The initial uptake of WF6 after the inhibitor bis(dimethylamino)dimethylsilane (100 Pa; a layer with a one-molecule gap in each cell wherever it stays) on bare TiN(100) versus amorphous SiO2 with 4.1 OH per nm² (precursor at 10 Pa) was studied in transition-state theory on optB88-vdW//r2SCAN+rVV10 (no better than guessing on published processes) (remark: r2SCAN+rVV10 missed its lab check on sticking probabilities; first steps on ideal surfaces, not a film's selectivity; one patch of a glass that a learned potential made; the slab has a lower form; this approach missed its lab check on selectivity), where its log10(rate on TiN(100) / rate on SiO2) at 250 °C equals 10.5.